Q: What does LAK on r2SCAN geometries give for an O atom (bonded to 1 In, 1 Ga and 1 Zn; 3.60 Å from the defect) at interstitial H (charge +1; as a hydroxyl; nearest metals Zn at 2.3 Å, In at 2.6 Å, Ga at 2.8 Å, Zn at 2.9 Å and Ga at 2.9 Å) in amorphous indium gallium zinc oxide with an atomic ratio of In:Ga:Zn = 1:3:2 (remark: such values missed their lab check; a learned potential made the glass; includes a lasting rearrangement of the glass)?
A: The nuclear quadrupole coupling constant C_Q of ¹⁷O is 4.70 MHz.

Task: estimate the HSE06 (partly with r2SCAN force constants) + T-matrix and Boltzmann transport result for interstitial Ti (Ti_i) in zincblende boron phosphide (No. 216) (charge +1, 3 unpaired electrons, no free-carrier scattering) (remark: the same calculation in r2SCAN missed its lab check on dopants that give free carriers; leaves out scattering by the defect's spin or reorientation).
Answer: lattice thermal conductivity (LTC) with 1 × 10^17 defects/cm^3 at T = 300 K 534 W m-1 K-1, κ_lat(300 K) at a defect concentration of 1×10¹⁸ cm⁻³ 518 W m-1 K-1, phonon thermal conductivity at 300 K and a defect density of 1 × 10¹⁹ cm⁻³ 415 W m-1 K-1, 300 K lattice thermal conductivity at a defect density of 1E20 cm-3 199 W m-1 K-1 and lattice thermal conductivity at 300 K for a defect concentration of 1 × 10²¹ cm⁻³ 70.0 W m-1 K-1